Calculated properties

formula, space group, case, functional, remark, result
Ti2Co2SiGe, P2_1/m, 2 + 2 superlattice, rSCAN, -, electronic density of states near the Fermi level (within about 0.4 eV) 0.720 states/eV per atom
La2S3, P2_1/m, -, TPSSh, -, median optical transition energy 5.874 eV
Ti8CoIr, P2_1/m, 2 + 2 superlattice, SG4, -, computed VBM–CBM gap 0.00 eV
Sc2Se3, -, two-dimensional (2D) nanosheet, HSE06+D3, -, electron affinity χ 4.63 eV
CaCoSn, P4/nmm, -, r²SCAN, doubtful: it includes the strain energy of another functional's geometry, ΔEf -0.29 eV atom⁻¹
PtAuAg2, R-3m, 1 + 1 superlattice, WC, doubtful: it includes the strain energy of another functional's geometry, ΔEf -0.04 eV atom⁻¹
KRbTiCl5, Pmm2, 2 + 2 superlattice, PBEsol+DMFT, -, largest long-lived d-shell local moment in the paramagnetic state 0.992 Bohr magnetons; largest unscreened (instantaneous) d-shell local moment 1.406 Bohr magnetons
MgTaPtAu, P4mm, 1 + 1 superlattice, OFR2, -, computed VBM–CBM gap 0.00 eV
GaBiAl2O6, R3, 1 + 1 superlattice, DFT-LDA, doubtful: it includes the strain energy of another functional's geometry, ΔEf -2.67 eV atom⁻¹
zeta-phase Ta4C3, -, -, r²SCAN, -, mean atomic volume 12.3 Å3/atom
WMoAsPBr2, P3m1, 1 + 1 superlattice, r2SCAN+D3(BJ), -, me* 0.52 m_0
ZnCrN2, P6_3mc, -, r²SCAN, doubtful: the gap is so narrow that the bands may be crossed or inverted, computed VBM–CBM gap 0.07 eV